According to HISS, a Si dangling bond (backed by two C and one N) with an added Cl near the nitrided SiO₂/4H-SiC(112̄0) interface (4H-SiC side, 0.7 Å from interface no. 2) (remark: one site in one model; the site was built around H, so may be tight; a lower structure may be missing; not checked against measurements) has an E_bind of Cl (isolated-atom reference, positive = stable against loss of the atom), same charge 0 with and without the atom of 3.97 eV, a binding energy of Cl relative to the gas-phase atom (Fermi energy at the valence-band maximum of 4H-SiC, positive if favourable) of 2.32 eV, an Eb vs. free Cl atom (EF = Ev + Eg/2 in 4H-SiC, > 0 if bound) of 3.97 eV and a binding energy relative to an isolated Cl atom with the Fermi level at the conduction band minimum of 4H-SiC (positive = bound) of 3.53 eV. At the transition-state theory with Eckart tunneling on ωB97M-V//ωB97X-D3(BJ) level, the protonolysis reaction Ta(CH₃O)₂(CH₃)Cl₂(g) + CH₃OH(g) → Ta(CH₃O)₃Cl₂(g) + CH₄(g) (remark: this method missed its lab check on rates) shows a decadic logarithm of the fraction of reactive collisions in the infinite-pressure limit at 100 °C of -6.4, a decadic logarithm of the fraction of reactive collisions in the infinite-pressure limit at 200 °C of -6.3, a decadic logarithm of the fraction of reactive collisions in the infinite-pressure limit at 300 °C of -6.2 and a decadic logarithm of the fraction of reactive collisions in the infinite-pressure limit at 400 °C of -6.1. According to RPBE on rescaled r2SCAN geometries, a free-standing 0.89 nm thick (100) film of TaC (Fm-3m) (4 atomic layers) (remark: not checked against measurements) has an energy ΔE above the bulk crystalline phase (T = 0 K) of 0.214 eV/atom and an excess energy per unit nominal surface area at 0 K of 1.35 J m-2. At the LAK on r2SCAN geometries level, an In atom (neighbours O at 2.10, 2.12, 2.15 and 2.34 Å; H at 1.83 Å; nearest metal Ga at 3.02 Å; 1.83 Å from the defect) at an O vacancy with one H 2.4 Å away (charge 0; as H on metal; the missing O was bonded to 2 In and 1 Ga; the metals nearest to the vacant site are Ga at 1.7 Å, In at 2.0 Å, In at 2.6 Å, In at 3.1 Å and Ga at 3.5 Å) in non-crystalline In-Ga oxide of metal composition In:Ga = 1:2 (remark: a learned potential made the glass; this form is never the stable one in HSE06) shows a local s spin magnetization inside the PAW sphere of 0.001 electrons, an atomic p spin population (PAW sphere) of 0.003 electrons and a local d spin magnetization in the PAW sphere of 0.004 electrons. At the LAK with a full core hole on r2SCAN geometries level, an O atom (neighbours Ga at 1.86 Å (which has 4 O), Zn at 1.99 Å (4 O), Zn at 2.00 Å (4 O), Zn at 2.09 Å (4 O)) in amorphous Ga-Zn oxide (Ga:Zn = 2:1) (defect-free, quenched sample 1, 1 eV broadening, energy scale calibrated to ZnO's measured peak) (remark: not checked against measurements; a learned potential made the glass) shows an oxygen K-edge photoabsorption cross section at peak 1 of 3 of 1.29 Mb, a σ_abs at O K-edge peak 2 of 3 of 0.95 Mb and a maximum cross-section of the 3rd of 3 peaks in the O K-edge absorption spectrum of 0.35 Mb. At the r²SCAN level, bismuth at the Σ3 (110) twist boundary in body-centered cubic molybdenum (1 solute atom per 0.84 nm²) (remark: only its sign was checked against measurements) shows a Rice-Wang embrittlement energy per solute atom, signed negative for embrittlers and positive for cohesion enhancers, solute at its lowest-energy site on either fracture surface of -3.83 eV and a segregation-induced change in ideal work of fracture per unit area, solute at its most stable site on either fracture surface of -0.73 J m-2. At the HSE level, the (As_Ge + N_O) complex in argutite (germanium oxide) (charge +1, spin 1/2, about Cs symmetry, nucleus: Ge with 5 O at 1.85 to 1.94 Å and 1 N at 1.93 Å, 1.93 Å from the atom with the most spin) (remark: the isotropic part lacks core polarization) shows an isotropic hyperfine coupling A_iso of the ⁷³Ge nucleus of 17.0 MHz and an anisotropic ⁷³Ge hyperfine coupling constant b (A∥ = a + 2b) of 0.48 MHz. At the rev-vdW-DF2 level, HCOOH* → CHOH* + O* on Ir(111) precovered with 1.9 hfac nm⁻² (1.61 nm² cell, hfac: hexafluoroacetylacetonate) (remark: not checked against measurements) shows a reaction energy for separately adsorbed reactants and products of 0.23 eV. According to binary-encounter-Bethe (BEB) theory on G0W0 levels//ωB97X-D3(BJ), gaseous Si(iBu)Cl2 (name: dichloro(isobutyl)silicon) (remark: not checked against measurements) has a Maxwellian electron-impact ionization rate coefficient at Te = 2 eV of 4.8e-16 m³/s, a Maxwellian electron-impact ionization rate coefficient at Te = 3 eV of 4.1e-15 m³/s, a Maxwellian electron-impact ionization rate coefficient at Te = 5 eV of 2.8e-14 m³/s and a Maxwellian electron-impact ionization rate coefficient at Te = 10 eV of 1.5e-13 m³/s. According to r²SCAN, an O atom (bonded to 4 In; 3.52 Å from the defect) at an O vacancy (charge 0; the missing O was bonded to 4 In; nearest metals In at 1.8 Å, In at 1.9 Å, In at 2.2 Å, In at 2.9 Å and In at 3.5 Å) in glassy In₂O₃ (remark: such values missed their lab check; a learned potential made the glass; it may ionize in a larger cell) has an electric quadrupole coupling constant C_Q of the O-17 nucleus of 2.73 MHz and an EFG tensor asymmetry of 0.58. At the r2SCAN on HSE06 geometries level, the (Mn_Ga + O_N) complex in gallium(III) nitride (charge 0, spin 5/2, about Cs symmetry, nucleus: Mn with 3 N at 2.05 Å and 1 O at 2.16 Å, part of the defect and with the most spin) (remark: not checked against measurements) shows a nuclear quadrupole coupling constant of ⁵⁵Mn of 54.5 MHz. According to HISS, the point defect F_O in α-aluminium oxide (M_tot = 0 μ_B at q = +1, M_tot = 1 μ_B at q = 0) (remark: one charge is never the lowest (negative U); from an extrapolated curve; such barriers missed their lab check, and real ones can be far lower) has an electron capture barrier Eb (classical, CCD, initial charge state q = +1) of 0.42 eV and a Marcus electron-capture barrier, q = +1 of 0.43 eV. According to detailed balance with unit sticking on optB88-vdW//rev-vdW-DF2, the cyclic fragment cyclo[CH₂CH₂CH₂CH₂CH₂CH₂] adsorbed at the Mo/Si-terminated (110) facet of tetragonal MoSi₂ (remark: the same calculation in rev-vdW-DF2 missed its lab check on binding energies) has a log10 k_des(200 °C) in s⁻¹ of 8.1, a log10 k_des(300 °C) in s⁻¹ of 9.3 and a log10 k_des(400 °C) in s⁻¹ of 10.2. At the RPBE//rev-vdW-DF2 level, the reaction SiH₂I₂* → SiH₂I* + I* on Ni-terminated δ-Ni₂Si(100) (axes b < a < c) precovered with 5.7 CO per nm² (surface cell area 1.05 nm²) (remark: the layer rearranges into a higher form than its reference, and a lower one may exist; it may split as it lands) shows an activation barrier relative to the adsorbed reactant of 0.63 eV. According to r²SCAN, cleavage on the (100) plane of disilicon dinitride oxide (Cmc2₁, No. 36) (sinoite, lattice a > b > c, cut with one atomic plane's atoms distributed over both faces, O outermost on each) (remark: this cut was chosen for its relaxed work, and a flat one may break fewer bonds) has a rigid decohesion energy at an opening of 1.4 Å of 5.546 J m-2, a rigid decohesion energy at an opening of 1.9 Å of 6.301 J m-2, a rigid decohesion energy at an opening of 2.6 Å of 6.664 J m-2, a rigid decohesion energy at an opening of 3.6 Å of 6.778 J m-2 and a decohesion energy for complete rigid separation of 6.809 J m-2. According to PBEsol on HSE06 geometries, interstitial H (charge -1; 2.9 Å into the amorphous Al2O3 from the interface at the Si face (0001) of 4H-SiC; nearest its centre are H at 0.0 Å, Al at 1.5 Å and Al at 1.9 Å) in a stack of Al2O3 on 4H-SiC(0001) (remark: atoms' shifts narrowly missed their lab check; one small model of the interface; includes a wider rearrangement of the stack) has a defect-induced initial-state ΔEB(O 1s) for one atom at a distance of 3.6 Å from the defect center of -0.38 eV. At the HSE06-D3(BJ)//r2SCAN+rVV10 level, the reaction O-SiHCl2* + N2O → O-SiCl2(OH)* + N2 (oxidant's insertion; following O-H* + SiHCl3 → O-SiHCl2* + HCl; the grafted Si is bonded to one O of the surface) on (101) face of α-cristobalite (SiO₂) bearing 4.9 single silanols (≡Si–OH) per square nanometre (1.63 nm² supercell) (remark: not checked against measurements) shows a reactant adsorption energy (negative if bound) of -0.27 eV, a reaction energy after byproduct desorption, relative to the separated reactants of -3.92 eV, a ΔE_rxn (separated reactants → separated products, best site found) of -4.28 eV, a ΔE (separated reactants → adsorbed products, before desorption) of -4.05 eV and a desorption energy of the gas-phase product of 0.13 eV. At the HSE06 on r2SCAN+rVV10 geometries level, a slab model of the monoclinic ZrO₂ (011) surface (P21/c, free-standing, 8 cation layers) (with 1 × (3 O → 2 N) substitution on each surface per 38 Å² cell) (remark: not checked against measurements; the k-mesh can miss a band edge) shows an electron affinity averaged over both surfaces of 1.20 eV. At the r2SCAN with semicore states level, a Zn atom (bonded to 4 O at 1.94 to 2.08 Å) in a-In–Ga–Zn–O with cation ratio In:Ga:Zn = 3:2:1 (sample 5, generated by quenching, no defect introduced) (remark: such values missed their lab check; a learned potential made the glass) shows a C_Q (e²qQ/h) of ⁶⁷Zn of 22.6 MHz. At the G0W0@ωB97X-D3(BJ)//ωB97X-D3(BJ) level, gaseous ZnHPh (name: hydrido(phenyl)zinc) (remark: not checked against measurements) shows an ionization energy of occupied level 8, counted from the highest, degenerate levels grouped of 14.7 eV, an ionization energy of occupied level 9, counted from the highest, degenerate levels grouped of 15.3 eV, an ionization energy of occupied level 10, counted from the highest, degenerate levels grouped of 16.9 eV, an ionization energy of occupied level 11, counted from the highest, degenerate levels grouped of 17.0 eV, an ionization energy of occupied level 12, counted from the highest, degenerate levels grouped of 17.1 eV and an ionization energy of occupied level 13, counted from the highest, degenerate levels grouped of 17.3 eV. At the r²SCAN level, Ti-doped polar orthorhombic HfO₂ (Pca2₁) with Ti on 12.5% of cation sites (in-plane lattice fixed to the polar phase's (111) plane at -2% biaxial strain, most stable orientation of this phase, one Hf₂₈Ti₄O₆₄ special quasirandom structure) (remark: not checked against measurements) shows an energy difference from the polar Pca2_1 film, E − E_film(Pca2_1) of 0.0 meV per formula unit. According to ωB97M-V/SMD//B3LYP-D4 with no outer waters, [La(HSO₄)(H₂O)₇]²⁺(aq) (square antiprismatic, singlet, ligand bound by 1 sulfuryl O, protonated at sulfuryl O; ligand, in any protonation state: sulfate) has an ε_HOMO of -10.757 eV, an energy of the lowest unoccupied molecular orbital (which may be diffuse) of 0.206 eV, a continuum solvation energy of -1193.1 kJ mol⁻¹ and a dipole moment about the center of mass of 34.62 D. According to RPBE//r2SCAN+rVV10, the reaction Al(NMe2)3* → Al vacancy + Al(NMe2)3(g) at a top Al atom (originally bonded to 6 F) on α-AlF3(01-12) at its sixfold site (1.92 nm² cell) (remark: not checked against measurements) has an energy to desorb the etch product of 2.09 eV. At the r²SCAN level, an O atom (bonded to 1 Ga and 2 Zn; 3.84 Å from the defect) at an O vacancy (charge +2; the missing O was bonded to 3 Ga; nearest metals Ga at 1.6 Å, Ga at 2.1 Å, Ga at 2.7 Å, Ga at 2.7 Å and In at 3.2 Å) in melt-quenched amorphous InGaZnO₄ (quench rate 3 K/ps) (remark: such values missed their lab check; a learned potential made the glass; includes a lasting rearrangement of the glass) shows an electric quadrupole coupling constant C_Q of the O-17 nucleus of 3.11 MHz and an EFG tensor asymmetry of 0.25. According to PBE0-D3(BJ)/SMD//B3LYP-D4, the aqueous cleavage of the Si-Br bond of Si(SiH3)3-Br (a cluster model of silicon after a halogen's etch) by water (helped by HF) (3 further explicit waters, etchant at 1 mol/L, associative path) (remark: this method missed its lab check; the change with temperature is unreliable; another of the molecules may react from a side branch more easily; rough, as its top isn't a saddle) has a log10 of the pseudo-first-order Eyring rate constant per bond in s⁻¹ at 80 °C and 1 mol/L etchant of 5.5. According to PBEsol on HSE06 geometries, the (N_O + Y_Zr) complex in ordered Hf₀.₅Zr₀.₅O₂ (Pc, No. 7) (polar orthorhombic phase, Hf and Zr in alternate (001) planes, charge +3, spin 1/2, on the O site with 1 Hf and 2 Zr at a mean 2.11 Å, about C1 symmetry, nucleus: Hf with 6 O at 1.98 to 2.24 Å and 1 N at 2.25 Å, 2.25 Å from the atom with the most spin) (remark: the isotropic part lacks core polarization) has an isotropic component of the ¹⁷⁷Hf hyperfine tensor of -8.38 MHz and a dipolar ¹⁷⁷Hf hyperfine coupling constant T (A∥ = a_iso + 2T) of 5.03 MHz. According to harmonic transition-state theory on r2SCAN+rVV10//rev-vdW-DF2, the reaction SiH2F2* → SiHF2* + H* on Rh(211) (remark: the same calculation in rev-vdW-DF2 missed its lab check on barriers; it probably has a faster way to split; no saddle, as the path falls straight to the products; the slab's lower magnetic state isn't used; a reactant or product has no intact minimum; further bonds break past the saddle) has a log10 kb (s⁻¹ per site, unit coverages) at 300 °C of 13.1. According to LAK on r2SCAN geometries, heavily doped InSb (F-43m) with 1.56% substitution of In by Sn ([Sn] = 2.3×10²⁰ cm⁻³) (periodically arranged neutral impurities, cell dimensions from r2SCAN+rVV10 for the undoped crystal, no spin-orbit interaction) (remark: the same calculation in HSE06 missed its lab check) has a calculated change in Eg with doping (host-like valence edge to host-like conduction edge) of -0.048 eV. According to r²SCAN, Pt migration by the interstitial mechanism in TaB2 (P6/mmm) has a net Bader charge of the Pt atom in the transition state of -0.85 e, a μ(Pt) at the transition state of 0 Bohr magnetons, a defect relaxation volume in the saddle-point configuration of 30.0 Å3, a shortest Pt-B interatomic distance at the saddle point of 2.24 Å and a shortest Pt-Ta interatomic distance at the saddle point of 2.54 Å. According to r²SCAN, an O atom (bonded to 1 In and 2 Zn; to 2 In and 2 Zn without the defect; 2.71 Å from the defect) at an O vacancy with one H 3.5 Å away (charge -1; as H on metal; the missing O was bonded to 3 In and 1 Zn; the metals nearest to the vacant site are In at 1.9 Å, In at 2.2 Å, In at 2.2 Å, In at 2.4 Å and Zn at 2.9 Å) in a-In–Ga–Zn–O with cation ratio In:Ga:Zn = 4:2:3 (remark: such values missed their lab check; a learned potential made the glass; it may ionize in a larger cell; metals trap two of the electrons, and in HSE06 such forms are almost never as stable as charge +1) has an electric quadrupole coupling constant C_Q of the O-17 nucleus of 3.84 MHz and an EFG tensor asymmetry of 0.84. At the r2SCAN on r2SCAN+rVV10 geometries level, a Si atom (bonded to 3 O and C) of intact adsorbed SiMe(OMe)3 on clean (111) surface of copper (θ = 1.14 nm⁻²) (remark: the hole is probably overscreened in this small cell) shows a Bader atomic charge q(Si) in the core-hole final state, hole charge counted of 2.97 e and an increase in the adsorbate's Bader electron population with the core hole (an overestimate of the charge transfer) of 0.36. According to transition-state theory on rev-vdW-DF2//r2SCAN+rVV10, the reaction OH* → O* + H* (decomposition of an adsorbed fragment; the group's H moves to a surface N atom that is three or more bonds from its site, and its O atom bonds to a surface In atom that is two bonds from its site) at two bonded surface atoms (In-OH and N-H) on otherwise uncovered (112̄0) surface of InN (1.40 nm² surface cell) (remark: r2SCAN+rVV10 missed its lab check on barriers; the reference surface relaxed to a lower form) has a log₁₀ of the first-order rate constant for barrier crossing at 400 °C, in s⁻¹ of 7.8, a log₁₀ of the first-order rate constant for barrier crossing at 550 °C, in s⁻¹ of 8.6 and a log₁₀ of the first-order rate constant for barrier crossing at 700 °C, in s⁻¹ of 9.1.